Simulation summary

Co1 Fe1 Ga1 Ru1 (space group F-43m) was studied in optPBE-vdW, where its N(E) within ~0.4 eV of E_F equals 0.824 states/eV per atom, its spin polarisation in the vicinity of the Fermi level equals 18.54 %, its Voigt–Reuss–Hill shear modulus equals 76.88 GPa, its aggregate Young's modulus Y (VRH) equals 203.5 GPa, its single-crystal elastic constant C11 equals 250.9 GPa and its single-crystal elastic constant C12 equals 162.9 GPa. The (100) surface of CsAgBiCl6 (space group C2) (10.7 Å film) was studied in HSEsol (remark: doubtful: the cells may differ in a second way, such as a distortion that only some of them made, so their differences needn't come from the stated change), where its electron work function equals 6.31 eV. The (10-10) surface of NiAs-type NbS (space group P63/mmc) (14.1 Å film) was studied in DFT-r2SCAN, where its N(E) within ~0.2 eV of E_F equals 0.615 states/eV per atom. Within DFT-PBEsol, the (001) surface of TiNb2Mo6 (space group P-1) (15.1 Å film) is found to have a N(E) within ~0.2 eV of E_F of 0.793 states/eV per atom. A neutral Ce vacancy in Ba2CePtO6 (space group Fm-3m) (40-atom cell, from the pure elements) was studied in DFT-PBEsol, where its formation energy E_f equals 11.70 eV. Al3 Co2 Pd1 Zr3 (space group P-62m) was studied in OFR2 (remark: doubtful: it includes the strain energy of another functional's geometry), where its formation energy from the elements equals -0.64 eV atom⁻¹. Within SevenNet-0 (machine-learned potential), KNbO3 (potassium niobium oxide) (space group R-3) is found to have a Voigt–Reuss–Hill shear modulus of 27.90 GPa, an aggregate Young's modulus Y (VRH) of 73.22 GPa, a single-crystal elastic constant C11 of 143.7 GPa, a single-crystal elastic constant C12 of 70.64 GPa, a single-crystal elastic constant C13 of 29.50 GPa and a single-crystal elastic constant C33 of 80.24 GPa. Within HISS, the (111) face of C1 In2 Y6 (space group Fm-3m) (16.8 Å thick) is found to have an electron work function of 3.74 eV. The neutral O_{i} defect in Pt3 S1 Se7 Sn1 (space group P3m1) (supercell of 48 atoms) was studied in OFR2, where its N(E) within ~0.4 eV of E_F equals 0.142 states/eV per atom. Within PET-MAD-S 1.6 (machine-learned potential), the (100) surface of SrMg2SnSi (space group I4mm) (6.9 Å film) is found to have a surface energy σ of 0.98 J m-2. Within MACE-MPA-0 (machine-learned potential), Sc2Ni2Si (space group C2/c) is found to have a formation energy from the elements of -0.71 eV atom⁻¹. SrCuO4 (space group P-1) was studied in MACE-MPA-0 (machine-learned potential) (remark: doubtful: it relaxed to a cell whose proportions differ from the given one's by over 8%), where its mean atomic volume equals 14.1 Å³/atom.